Computed values

formula & symmetry & case & method & remark & result \\
\hline
HfNb2Mo & P4/mmm & - & r²SCAN & - & V/N 18.3 Å³ per atom \\
orthorhombic ordered SnSe$_{0.25}$Te$_{0.75}$ & Cmmm, no. 65 & neutral antisite Se on the Te sublattice (site 2 of 2), 32 atoms per supercell, pure elements as reference & r²SCAN & - & ΔE$_f$ -0.31 eV \\
hexagonal Mn$_3$Al$_9$Si & P6$_3$/mmc, no. 194 & substitutional Ag on the Mn site, substituted fraction x = 1/6 & GGA-PBEsol & doubtful: the moment doesn't fit the electron count, so bands are partly filled on this k-mesh & total magnetic moment per cell 3.405 μ_B; maximum local spin moment 0.873 μ_B \\
monoclinic LaAg$_8$Zn$_4$ & C2/m, no. 12 & - & HISS & - & density of states within about 0.4 eV of the Fermi energy 0.337 states/eV per atom \\
hexagonal Ti$_6$PtTe$_2$ & P$\bar{6}$2m, no. 189 & neutral antisite Pt on the Te sublattice, 27 atoms per supercell & r²SCAN & - & density of states within about 0.4 eV of the Fermi energy 0.878 states/eV per atom \\
MgLaSn & P4/nmm & (100) surface, 13.8 Å film & HISS & doubtful: it includes the strain energy of another functional's geometry & surface formation energy 1.00 J/m^2 \\
Ba3Ti2MoO9 & P-3m1 & neutral Ba vacancy (site 1 of 2), 30-atom cell & PBEsol+DMFT & - & long-time d-shell moment in the paramagnet (maximum over sites) 0.414 μ_B; largest equal-time local magnetic moment of any d shell 1.623 μ_B \\
Co8Li3ZnGe4 & I4/mmm & - & GGA-PBEsol & - & speed of sound (longitudinal, polycrystalline) 5.642 km/s; polycrystalline shear wave velocity 3.283 km/s; θ$_D$ from the mean sound velocity 486.3 K \\
tetragonal MgVGe (1 0 0) surface & P4/nmm, no. 129 & film thickness 9.5 Å & r²SCAN & - & WF 4.37 eV \\
tetragonal NbGa & I4$_1$/amd, no. 141 & - & GGA-PBEsol & - & enthalpy of formation -0.37 eV/atom \\
hexagonal Ta$_2$PtAl$_3$ & P6$_3$/mmc, no. 194 & - & revTPSS & - & reflectivity R(λ = 589 nm) 49.08 %; real refractive index (589 nm) 3.536; k at 589 nm 2.683; real refractive index (193 nm) 2.079; k at 193 nm 2.417 \\
monoclinic NbV$_3$O$_{10}$ & Pm, no. 6 & - & HSE06+D3 & - & calculated band gap 3.01 eV \\
tetragonal Tl$_2$PdCuF$_6$ & I4/mmm, no. 139 & neutral vacant F site, 30 atoms per supercell, pure elements as reference & WC & doubtful: it includes the strain energy of another functional's geometry & ΔE$_f$ 2.79 eV \\
orthorhombic ordered Ta$_{0.75}$Nb$_{0.25}$Pt$_2$ & Immm, no. 71 & - & PET-OMat-S (machine-learned potential) & - & θ$_D$ from the mean sound velocity 259.0 K \\
trigonal ordered HfSb$_{0.5}$As$_{0.25}$P$_{0.25}$ (11$\bar{2}$0) surface & P$\bar{3}$m1, no. 164 & film thickness 9.5 Å & GGA-PBEsol & - & surface formation energy 1.72 J/m^2 \\
rhombohedral beta-CuCNS & - & substitutional Sb on the C site, substituted fraction x = 1/8 & AK13 & - & calculated electronic gap between occupied and empty levels 0.387 eV \\
monoclinic In$_3$Ga$_3$P$_2$Sb$_4$ & Cm, no. 8 & neutral vacant P site (site 1 of 2), 36 atoms per supercell & r²SCAN & - & average outward relaxation of the first-neighbor shell around the defect -0.519 angstrom; largest displacement of a host atom 2.440 angstrom \\
tetragonal WGe$_2$ & I4/mmm, no. 139 & substitutional Zr on the W site, substituted fraction x = 1/9 & r²SCAN & - & substitution energy -1.38 eV \\
orthorhombic FeAl$_6$ & Cmcm, no. 63 & substitutional Ta on the Al site (site 2 of 3), substituted fraction x = 1/24 & vdW-DF-C09 & - & density of states within about 0.4 eV of the Fermi energy 0.358 states/eV per atom \\
hexagonal ScHfPt$_4$In$_2$ & P$\bar{6}$m2, no. 187 & neutral antisite In on the Pt sublattice (next to 1 Hf, 3 In, 4 Pt and 3 Sc), 32 atoms per supercell, pure elements as reference & r²SCAN & - & ΔE$_f$ 1.07 eV \\
orthorhombic Nb$_5$SnGe$_2$ & Fmmm, no. 69 & substitutional W on the Nb site (site 2 of 3), substituted fraction x = 1/20 & r²SCAN & - & lattice parameter a 9.628 angstrom; cell length b 9.639 angstrom; unit-cell parameter c 12.12 angstrom; avg. dopant–NN distance (11 neighbors) 2.955 angstrom; relative variation of the volume per atom -0.554 % \\
monoclinic SnSi$_3$C & C2/m, no. 12 & neutral vacant Si site (next to 1 C), 30 atoms per supercell, pure elements as reference & r²SCAN & - & ΔE$_f$ -0.40 eV \\
monoclinic Fe$_5$Pt$_5$Pd$_2$ & C2/m, no. 12 & - & EAM (force field) & - & VRH shear modulus G 50.09 GPa; E$_{VRH}$ 139.4 GPa; Poisson's ratio (Hill) 0.391; speed of sound (longitudinal, polycrystalline) 4.253 km/s; polycrystalline shear wave velocity 1.797 km/s; θ$_D$ from the mean sound velocity 256.6 K \\
cubic TiMoMn$_4$ & F$\bar{4}$3m, no. 216 & neutral antisite Ti on the Mo sublattice, 24 atoms per supercell & rSCAN & - & density of states within about 0.4 eV of the Fermi energy 1.362 states/eV per atom \\
monoclinic Pb$_2$MgGeSe$_2$S$_2$ & C2, no. 5 & - & GGA-PBEsol & - & calculated band gap 0.00 eV \\
rhombohedral Ca$_2$RhPt$_3$ & R$\bar{3}$m, no. 166 & neutral vacant Ca site, 24 atoms per supercell & r²SCAN & - & density of states within about 0.4 eV of the Fermi energy 0.460 states/eV per atom \\
trigonal RhTeBr & P3m1, no. 156 & substitutional Mn on the Rh site, substituted fraction x = 1/9 & r²SCAN & - & total magnetic moment per cell 4 μ_B; maximum local spin moment 4.183 μ_B \\
TiNbW4N6 & Pmm2, No. 25 & P replacing N (site 1 of 4), on 1 of 12 sublattice sites & HSE03+SOC & - & density of states within about 0.4 eV of the Fermi energy 0.353 states/eV per atom \\
triclinic Hf$_4$Co$_2$SnSb & P$\bar{1}$, no. 2 & - & AM05 & doubtful: it includes the strain energy of another functional's geometry & enthalpy of formation -0.45 eV/atom \\
AgAu7Sn8Sb8 & P1 & - & r²SCAN & doubtful: it includes the strain energy of another functional's geometry & mixing energy relative to AuSnSb and AgSnSb in the Pbca structure 2.698 meV atom⁻¹ \\
cubic Ca$_4$CdAg$_3$ & Im$\bar{3}$m, no. 229 & - & DFT-LDA & doubtful: it includes the strain energy of another functional's geometry & mixing energy relative to CaAg and CaCd in the Pm$\bar{3}$m structure 15.27 meV atom⁻¹ \\
orthorhombic Nb$_2$CN (1 1 0) surface & Cmc2$_1$, no. 36 & film thickness 12.4 Å & GGA-PBEsol & - & density of states within about 0.2 eV of the Fermi energy 0.525 states/eV per atom \\